First-principles data

a 2-atom Co cluster on β-Si3N4(0001) with 6.0 Si-H and 6.0 NH per nm², lowest form found, including any reaction with the surface by r2SCAN+rVV10 (remark: it reacts with the surface, and a lower structure may well be missing) → shortest Co-Co distance within the cluster 2.21 Å, shortest distance to a surface H atom 1.53 Å, net Bader charge on the cluster 0.42 e, net Hirshfeld spin moment on the cluster 2.2 μB, adhesion energy against the free cluster frozen in this shape (positive if bound) 2.78 eV